Computed values

volume diffusion of titanium in aluminum
functional: r2SCAN
remark: this method missed its lab check
substitutional titanium energy relative to the most stable titanium state there: 0.00 eV
energy of the Ti_Al–V_Al pair relative to the most stable Ti state there: 0.64 eV

Ti diffusion along the Σ17 (530)[001] symmetric tilt grain boundary in bcc Mo
functional: r2SCAN
remark: this method missed its lab check
substitutional titanium energy relative to the most stable titanium state there: 0.00 eV
energy of the Ti_Mo–V_Mo pair relative to the most stable Ti state there: 1.24 eV
energy of interstitial or interstitialcy Ti above the most favourable Ti configuration there: 1.48 eV

diffusion of Ti atoms along the Σ5 (310) symmetric tilt grain boundary ([001] tilt axis) in bcc W
functional: r2SCAN
remark: this method missed its lab check
substitutional titanium energy relative to the most stable titanium state there: 0.00 eV
energy of the Ti_W–V_W pair relative to the most stable Ti state there: 2.01 eV
energy of interstitial or interstitialcy Ti above the most favourable Ti configuration there: 3.00 eV